With r2SCAN meta-GGA, we obtain for Al$_{2}$Ti$_{3}$Hf$_{2}$C$_{3}$ (R3m) a lattice constant a of 3.163 Å and a lattice constant c of 49.45 Å.